r2SCAN meta-GGA predicts that Ti2TaNb2O7(PO4)3 (space group P1) has a magnetic moment per atom of 0.00 Bohr magnetons per atom.

r2SCAN meta-GGA predicts that CsPr2Te2I3 (space group No. 63) (remark: 4f moments left out) has a magnetic moment per atom of 0.00 Bohr magnetons per atom.

r2SCAN meta-GGA gives NbCuSi (space group Cmcm) a magnetic moment per atom of 0.00 Bohr magnetons per atom.

r2SCAN meta-GGA gives SrSn3F12 (space group C2) a magnetic moment per atom of 0.00 Bohr magnetons per atom.

r2SCAN+U predicts that GaIrV2O8 (space group Pnnm) has a magnetic moment per atom of 0.00 Bohr magnetons per atom.

r2SCAN meta-GGA predicts that Be3ScN3 (space group No. 162) has a magnetic moment per atom of 0.00 Bohr magnetons per atom.

r2SCAN+rVV10 predicts that BiAl2Te4 (space group No. 126) has a magnetic moment per atom of 0.00 Bohr magnetons per atom.

r2SCAN+rVV10 gives NH4Mo7S14·3NH3 (space group No. 143) a magnetic moment per atom of 0.00 Bohr magnetons per atom.

r2SCAN+rVV10 gives Cs3SiB11H2 (space group No. 12) a magnetic moment per atom of 0.00 Bohr magnetons per atom.

r2SCAN meta-GGA gives GaAl2N3 (space group No. 44) a magnetic moment per atom of 0.00 Bohr magnetons per atom.

r2SCAN+rVV10 predicts that MoCoB (space group No. 62) has a magnetic moment per atom of 0.00 Bohr magnetons per atom.

r2SCAN+rVV10 gives InClF2 (space group No. 20) a magnetic moment per atom of 0.00 Bohr magnetons per atom.